Calculated properties

crystal, space group, system, theory, remark, lattice thermal conductivity κ_L at 300 K for a boundary mean free path of 20 nm [W/m-K], lattice thermal conductivity κ_L at 300 K for a boundary mean free path of 100 nm [W/m-K], lattice thermal conductivity κ_L at 300 K for a boundary mean free path of 1000 nm [W/m-K]
4H-silicon carbide, "P6_3mc, #186", "Pt interstitial (Pt_{i}), 4H, charge q = 0, n_def = 1 × 10²⁰ cm⁻³, isotropic average", r²SCAN + T-matrix and Boltzmann transport, this method missed its lab check, 21.7, 39.6, 54.6